Simulation summary

Task: estimate the r2SCAN+rVV10 result for the (1 0 1) facet of tetragonal PBrCl₄ (P4/nmm, no. 129).
Answer: E_surf 0.23 J m-2

Task: estimate the DFT (r2SCAN) result for cubic Zn₂PtRh (Fm3̄m, no. 225).
Answer: theoretical density 13.06 g/cm³, energy relative to competing phases -20 meV/atom, E_coh per atom 4.10 eV atom⁻¹ and D(EF) 0.30 per eV per atom

Q: What does r2SCAN+U+rVV10 give for monoclinic SnCoLa₂O₆ (P2₁/c, no. 14)?
A: The average volume per atom is 13.0 Å^3/atom.

Q: What does the RPA on a reaction (on r2SCAN's orbitals) give for tetragonal Pd₃Te (I4̄, no. 82)?
A: The energy released on reaction with solid S (RPA) is 0.76 eV per S atom.

Task: estimate the DFT (r2SCAN) result for TiIn2Sn (P-62m).
Answer: average volume per atom 22.5 Å^3/atom

Task: estimate the r2SCAN+rVV10 result for monoclinic PtCuSe₂ (C2/m, no. 12).
Answer: average volume per atom 19.1 Å^3/atom

Task: estimate the r2SCAN+rVV10 result for orthorhombic Y₄As₂Se₃ (Immm, no. 71).
Answer: enthalpy of formation -2.01 eV atom⁻¹

Q: What does DFT (r2SCAN) give for monoclinic Ti₂Hf₅B₂ (P2₁/m, no. 11)?
A: The theoretical density is 10.88 g/cm³, the energy relative to competing phases is 33 meV/atom, the E_coh per atom is 6.31 eV atom⁻¹ and the D(EF) is 0.59 per eV per atom.

Task: estimate the DFT (r2SCAN) result for triclinic RuGa₅O₄ (P1, no. 1).
Answer: theoretical density 7.38 g/cm³, energy relative to competing phases 87 meV/atom, E_coh per atom 4.63 eV atom⁻¹ and D(EF) 0.06 per eV per atom

Task: estimate the DFT (r2SCAN) result for rhombohedral SnNiCaN₂ (R3m, no. 160).
Answer: enthalpy of formation -0.28 eV atom⁻¹

Q: What does DFT (r2SCAN) give for monoclinic In₃Ti₄B₂ (Pm, no. 6)?
A: The average volume per atom is 15.9 Å^3/atom.

Task: estimate the DFT (r2SCAN) result for monoclinic RhV₆Hf (P2₁/m, no. 11).
Answer: average volume per atom 14.6 Å^3/atom

Task: estimate the r2SCAN+U result for tetragonal TiCrO₄ (I4₁md, no. 109).
Answer: compression modulus 241 GPa

Task: estimate the DFT (r2SCAN) result for tetragonal CuMn₄ (I4/mmm, no. 139).
Answer: maximum local magnetic moment 3.76 μB, μ_0M_s 0.00 T, abs((N_↑ − N_↓)/(N_↑ + N_↓)) at EF 0.00 % and lowest energy among non-FM spin configurations, referenced to FM -264 meV per magnetic atom
Measurements on Mn0.8Cu0.2 (alloy, γ (tetragonal, fct), I4/mmm) find an ordered moment of 1.06 μB (for Mn, 4.2 K, neutron diffraction).

Task: estimate the DFT (r2SCAN) result for the (1 0 0) facet of tetragonal Mn₄Nb₄TaP₄ (I4/m, no. 87).
Answer: E_surf 2.13 J m-2

Q: What does r2SCAN+rVV10 give for tetragonal TiEr₂S₅ (I4/mmm, no. 139)?
A: The theoretical density is 5.95 g/cm³, the energy relative to competing phases is 296 meV/atom and the D(EF) is 0.24 per eV per atom.

Task: estimate the DFT (r2SCAN) result for orthorhombic Fe₄TaSi (Cmc2₁, no. 36).
Answer: modulus of rigidity 109 GPa and E 278 GPa

Task: estimate the r2SCAN+rVV10 result for Na2CdOF2 (I4/mmm).
Answer: compression modulus 84 GPa

Task: estimate the DFT (r2SCAN) result for monoclinic RuPtCu₂O₅ (P2/m, no. 10).
Answer: average volume per atom 11.2 Å^3/atom

Task: estimate the DFT (r2SCAN) result for hexagonal OsRe₄C (P6̄m2, no. 187).
Answer: magnetization M 0.00 μ_B/atom

Q: What does DFT (r2SCAN) give for hexagonal WZnN₂ (P6₃mc, no. 186)?
A: The average volume per atom is 10.5 Å^3/atom.

Task: estimate the DFT (r2SCAN) result for tetragonal SnFe₂Ge (P4/nmm, no. 129).
Answer: enthalpy of formation 0.07 eV atom⁻¹

Q: What does r2SCAN+DMFT at 600 K with a fixed double counting, paramagnetic give for trigonal Mo₁₁Ni₄N₁₆ (P3m1, no. 156) (double counting: fixed, bands: r2scan, kelvin: 600)?
A: The DMFT bandgap Eg in the PM phase is 0.0 eV, the largest long-lived local moment along one axis in paramagnetic DMFT is 0.66 μB and the largest instantaneous local magnetic moment along one axis from DMFT is 1.69 μB.

Q: What does hybrid DFT (HSE06) give for tetragonal Cr₅CuS₈ (I4̄m2, no. 119)?
A: The calculated energy band gap is 0.00 eV.